Calculated properties

the gallium–tin neutral-atom pair in isolation (energetically most favorable electronic state identified) was studied in scalar-relativistic r2SCAN, where its HOMO energy at 1.3 Å equals -5.75 eV, its HOMO energy at 1.4 Å equals -5.53 eV, its HOMO energy at 1.5 Å equals -5.34 eV, its HOMO energy at 1.6 Å equals -5.17 eV, its HOMO energy at 1.8 Å equals -4.86 eV and its HOMO energy at 2 Å equals -4.59 eV.
Within ωB97M-V//r2SCAN+rVV10, the reaction Ga(hfac)* + 2 F* → GaF2(hfac)(g) at the added Ga atom (originally bonded to 6 F) on GaF₃(011̄2) with an extra GaF₃ formula unit (cell area 2.01 nm²) (remark: not checked against measurements) is found to have an energy to desorb the etch product of 2.55 eV.
Within transition-state theory on HSE06-D3(BJ)//r2SCAN+rVV10, the reaction O-H* + AlMe2(OiPr) → O-AlMe(OiPr)* + CH4 (AlMe2(OiPr) = isopropoxodimethylaluminium) at a full inhibitor layer of bis(dimethylamino)dimethylsilane (bound by SiMe2(NMe2)2 + H* → SiC4H12N* + C2H7N; 2.1 per nm²) on amorphous SiO₂ with 4.1×10¹⁴ OH/cm² (1.45 nm² surface unit cell, gas-phase pressure of 10 Pa) (remark: not checked against measurements; one patch of a glass that a learned potential made; the slab has a lower form; with estimated vibrations) is found to have a log10(k/s⁻¹) from the adsorbed state at 250 °C of 1.5.
gaseous P(tBu)Cl2⁺ (doublet, cation of: (tert-butyl)dichlorophosphine) was studied in ωB97X-D3(BJ), where its zero-point vibrational energy equals 3.450 eV.
An F atom (bonded to B; one of 2 alike) of intact adsorbed BF3 on (2×2)-O_fcc/Ir(111) at θ_O = 0.25 (at a coverage of 0.98/nm²) was studied in PBEsol ΔSCF on r2SCAN+rVV10 geometries (remark: its lab check passed, but had no case like this; a bond of the surface opens), where its F 1s core-level binding energy (CLBE, Fermi-level reference, aligned to one measured peak) equals 684.68 eV.
An O atom (bonded to 1 Ga and 3 Zn; 3.84 Å from the defect) at an O vacancy (charge 0; the missing O was bonded to 1 Ga and 3 Zn; nearest metals Ga at 1.6 Å, Zn at 1.8 Å, Zn at 2.5 Å, Zn at 2.7 Å and Ga at 3.6 Å) in non-crystalline Ga-Zn oxide of metal composition Ga:Zn = 1:1 was studied in DFT-r2SCAN (remark: such values missed their lab check; a learned potential made the glass), where its ¹⁷O quadrupole coupling C_Q (eQV_zz/h) equals 4.16 MHz and its asymmetry parameter η of the electric field gradient tensor equals 0.70.
Within RPBE//rev-vdW-DF2, the ALD surface step NH₃* + F* → NH₂* + HF* on Mo(110) with 10.7 nm⁻² of preadsorbed F (A = 1.12 nm²) (remark: not checked against measurements; the layer rearranges into a higher form than its reference, and a lower one may exist; an adsorbed state may be short-lived; the layer has a lower arrangement that the search missed) is found to have a reaction energy at infinite separation of the adsorbed species of 0.82 eV.
Within PBEsol ΔSCF on HSE06 geometries, an O atom (bonded to 1 Al at 1.84 Å and 3 Zr at 2.06 to 2.65 Å; 2.4 Å from the defect's centre; 0.6 Å into the amorphous ZrO2 from the interface) at an O vacancy (charge 0; 1.7 Å into the amorphous ZrO2 from the interface) in a stack of amorphous ZrO2 on amorphous Al2O3 (remark: atoms' shifts narrowly missed their lab check; one small model of the interface) is found to have a change in the same atom's O 1s binding energy on introducing the defect of -0.09 eV, an O 1s binding-energy shift excluding final-state screening, vs. the same atom with no defect of 0.10 eV and a final-state contribution to the O 1s core-level shift relative to the same atom without the defect of -0.19 eV.
Within DFT-r2SCAN, an O atom (bonded to 3 Ga; 3.28 Å from the defect) at interstitial H (charge -1; as a hydroxyl; nearest metals Ga at 2.5 Å, In at 2.5 Å, Ga at 2.5 Å, Ga at 2.8 Å and In at 2.9 Å) in non-crystalline In-Ga oxide of metal composition In:Ga = 1:5 (remark: such values missed their lab check; a learned potential made the glass; metals trap two of the electrons, and in HSE06 such forms are almost never as stable as charge +1) is found to have a ¹⁷O quadrupole coupling C_Q (eQV_zz/h) of 4.91 MHz and an asymmetry parameter η of the electric field gradient tensor of 0.54.
Within DFT-PBEsol, the band of the antisymmetric Sn-H stretch of SnH3 bonded to Si (2 modes per cell) at the reacting site after the step SnH4(g) → SnH3* + H* (at an adatom and the nearest rest atom (bare Si and bare Si)) on clean Si(111)-2×2 with adatoms (simulation cell of 1.5 nm²) (remark: not checked against measurements; the product may have lower forms) is found to have an out-of-plane IR intensity per cell of 0.2 km/mol.
Within r2SCAN-D4//ωB97X-D3(BJ), the TiCl₃⁻ + NC₄H₈ channel of dissociative attachment to TiCl₃(NC₄H₈) in the gas phase (ligand: pyrrolidino) (remark: not checked against measurements) is found to have a thermodynamic threshold energy at 0 K of 1.34 eV.
CaPt5 (P6/mmm) (r2SCAN structure) was studied in DFT-PBEsol, where its ⟨v_F⟩ equals 5.89 ×10⁵ m/s.
gaseous Mo(cod)(CO)2⁻ (doublet, anion of: dicarbonyl(1,5-cyclooctadiene)molybdenum) was studied in ωB97X-D3(BJ), where its minimum stockholder (Hirshfeld) spin population summed over C and O of one carbonyl ligand equals 0.03 and its highest Hirshfeld spin population among the CO ligands equals 0.24.
SiCl4 adsorbed on GaN(10-10), with one OH on each top Ga and one H on each top N (coverage 1.01 per nm², intact) was studied in r2SCAN+rVV10 (remark: at best metastable, as a reacted form is lower in r2SCAN+rVV10), where its minimum Si-O distance between adsorbate Si and surface O equals 1.87 Å, its shortest H···Cl hydrogen-bond distance (surface N-H donor) equals 2.42 Å and its largest Si-Cl bond length change upon adsorption equals 0.317 Å.
An In atom (bonded to 5 O and 1 H; to 6 O without the defect; 2.06 Å from the defect) at an O vacancy holding one H (charge +1; as H on metal; the missing O was bonded to 4 In; nearest metals In at 1.9 Å, In at 2.2 Å, In at 2.3 Å, In at 2.5 Å and In at 3.7 Å) in amorphous In₂O₃ was studied in DFT-r2SCAN (remark: not checked against measurements; a learned potential made the glass; without the cell's charged background, about 0.2 eV higher per unit of positive charge; with the core hole its sign may differ), where its initial-state In 1s core-level binding energy shift relative to the In average in the defect-free film equals 0.07 eV and its In 1s binding energy shift in the initial-state approximation, relative to the same atom without the defect equals 0.43 eV.
An As atom occupying an O lattice site in monoclinic zirconium oxide (charge -1, on the O site with 3 Zr at 2.05 to 2.16 Å, atom: As with 5 Zr at 2.46 to 3.08 Å and 8 O at 2.75 to 3.11 Å, part of the defect) was studied in r2SCAN ΔSCF (remark: such values missed their lab check), where its ΔE_B(As 3d) relative to As_Zr (q = +1) equals -6.31 eV, its As 3d initial-state CLS vs. As_Zr (q = +1) equals -6.04 eV and its final-state screening term in ΔE_B(As 3d) relative to As_Zr(q = +1) equals -0.27 eV.